First-principles data

Task: estimate the r²SCAN result for PtAg2Hg2Cu3 [Pmmm].
Answer: density 13.23 g/cm³, mean distance to the nearest neighbour 2.771 Å, lattice constant a 3.866 Å, lattice constant b 4.043 Å, lattice constant c 8.053 Å and mean distance from Hg to its 12 nearest neighbours 2.814 Å